First-principles data

The (11-20) surface plane of CdZnSeTe (R3m) (film 10.9 angstroms in thickness) was studied in DFT (r2SCAN), where its CBM depth below vacuum equals 4.00 eV.

A two-dimensional crystal of WSeTe was studied in DFT (PBEsol), where its CBM depth below vacuum equals 3.44 eV.